Calculated properties

| formula | space group | case | method | remark | result |
|---|---|---|---|---|---|
| formation of CuH(CH3O)(acac) from Cu(acac) and CH3OH via gas-phase oxidative addition | - | acac: acetylacetonate | PW6B95-D3(BJ)//ωB97X-D3(BJ) | the same calculation in ωB97M-V missed its lab check on activation energies; the saddle lies below the product | H(TS) − H(separated reactants) at 298 K on the singlet (S = 0) surface 104.9 kJ mol⁻¹ |
| Si–N bond cleavage by F⁻ in the silicon nitride cluster model Si(OH)3-NHSi(NH2)3 in aqueous solution | - | 3 further explicit waters, etchant at 1 mol/L, an alternative to the lowest path found, associative path | r2SCAN-D4/SMD//B3LYP-D4 | this method missed its lab check; ωB97M-V's Si-N barriers are far below those from measured etch rates | ΔG‡ at 25 °C (maximum rise in G from the reactants or any prior minimum) 56.9 kJ mol⁻¹ |
| chlorine loss from adsorbed SiBr2Cl (SiBr2Cl* → SiBr2* + Cl*) on the Mo/Si-terminated (110) slab of tetragonal MoSi2 | - | - | optB88-vdW//rev-vdW-DF2 | the same calculation in rev-vdW-DF2 missed its lab check; the saddle has no imaginary mode on a rigid slab | transition-state energy relative to the adsorbed reactant 0.28 eV |
| a-In-Ga-O (cation ratio In:Ga = 1:1) | - | O vacancy (charge +2) | r2SCAN | not checked against measurements; a learned potential made the glass; without the cell's charged background, about 0.2 eV higher per unit of positive charge; with the core hole its sign may differ; some sites aren't minima in HSE06; some sites include a lasting rearrangement of the glass | O 1s core-level shift ΔE_B in the initial-state approximation, averaged over all O within 4 Å of the defect and referenced to those atoms without the defect (mean value for 38 sites) 0.16 eV; initial-state ΔE_B(O 1s) (mean for the defect's O neighbors within 4 Å, referenced to the same atoms in the defect-free cell, lowest of 38 sites) -0.10 eV; O 1s core-level shift ΔE_B in the initial-state approximation, averaged over all O within 4 Å of the defect and referenced to those atoms without the defect (highest value among 38 sites) 0.46 eV |
| bare Rh(111) | - | ordered monolayer of the phosphonic acid C12H27O3P (R-PO(OH)2 → RPO3* + H2, R = dodecyl), 4.6 molecules per nm², 2 per cell | r2SCAN+rVV10 on rev-vdW-DF2 geometries | this kind of calculation missed its lab check; such changes were mostly too negative | coating-induced work function change -0.93 eV |
| zinc-blende GaAs | F-43m | interstitial Li, charge +1, Td symmetry, atom: the defect's Li, with 4 As and 6 Ga as neighbours | r2SCAN | - | Einstein wavenumber ν̃_E in the stiffest direction with the remaining atoms held fixed 361 cm⁻¹; single-atom vibrational frequency along the axis of intermediate stiffness with all other atoms frozen 359 cm⁻¹; Einstein-oscillator wavenumber ν̃_E for one atom vibrating along its axis of smallest force constant in an otherwise rigid lattice 357 cm⁻¹ |
| monoclinic hafnia | P2_1/c, #14 | Mg(Hf)–Zr(Hf) pair, charge -1, spin 1/2, about C1 symmetry, nucleus: O with 1 Zr at 1.97 Å, 1 Mg at 2.02 Å and 1 Hf at 2.07 Å, 2.77 Å from the atom with the most spin | r2SCAN on HSE06 geometries | this charge is never the stable one | ¹⁷O quadrupole coupling constant 0.99 MHz; atomic spin population (Voronoi partitioning) 0.034 electrons |
| GaAlSb2 | P-4m2 | Rh on Al's site, an ordered alloy, with the pure elements as reservoirs | r2SCAN+rVV10 with HSE06 band edges | a lower state may be missing; not checked against measurements | formation energy for E_F in the middle of the band gap 1.69 eV; stable charge state q at midgap E_F 0.00 e |